Compound	Case	Functional	Remark	Electron energy at the peak of the ionization cross section [eV]
gaseous SiH(OEt)3	name: triethoxysilane	binary-encounter-Bethe (BEB) theory on G0W0 levels//ωB97X-D3(BJ)	not checked against measurements	79
gaseous SeO	name: selenium monoxide	binary-encounter-Bethe (BEB) theory on G0W0 levels//ωB97X-D3(BJ)	not checked against measurements	76